Computed values

Formula  Space group  Case  Theory  Remark  Surface energy per unit area [J m-2]
tetragonal Pd4Au4Ag  I4/mmm, no. 139  (100) surface, 8.4 Å thick film  PET-MAD-S 1.6 (machine-learned potential)  -  1.4
hexagonal Mn3Cu4Ge2  P-62m, no. 189  (10-10) surface, 12.0 Å thick film  r2SCAN meta-GGA  -  1.3
La3Si2C2  I4/mmm  (100) surface, 3.8 Å film  vdW-DF3-opt1  -  1.2
tetragonal Ca2YZn3  P4/mmm, no. 123  (110) surface, 10.1 Å thick film  DFT (PBEsol)  -  0.9
orthorhombic BaSr2O3  Immm, no. 71  (100) surface, 9.2 Å thick film  r2SCAN+D4  -  1.2
orthorhombic Ni5Sn  Cmmm, no. 65  (100) surface, 7.3 Å thick film  DFT (PBEsol)  -  2.1
trigonal Ta4Al2CN  P-3m1, no. 164  (11-20) surface, 4.5 Å thick film  HSE06 hybrid DFT  doubtful: it includes the strain energy of another functional's geometry  2.6
Mg2Nb2O7  C2/m  (110) surface, 5.2 Å film  DFT-LDA  doubtful: it includes the strain energy of another functional's geometry  1.2